Calculated properties

Calculations on an excess sulfur atom in a-Ti35Si22N43 (mean over supercells, 50 % occupancy of the lowest-energy site vs. ideal triplet S2 gas) with r²SCAN (remark: not checked against measurements; a site's energy may be too low, if the glass itself settled; a most stable site has a host atom moved to another place, and a lower one may have been missed; the glass itself settled at a site, which makes this unsure; a learned potential made the glass) yield a gas pressure at 25 °C as log₁₀(p/bar) of -63.8, a gas pressure at 100 °C as log₁₀(p/bar) of -49.0 and a gas pressure at 400 °C as log₁₀(p/bar) of -23.0.